Computed values

Compound & Space group & Case & Functional & Strain energy [meV/atom] & Mean in-plane stress (negative in compression) [GPa] \\
\hline
Pb2Sn2HgS5 & Cm & +1.5% biaxial strain in the (010) plane, other dimensions held & MACE-MPA-0 (machine-learned potential) & 3.084 & 1.189 \\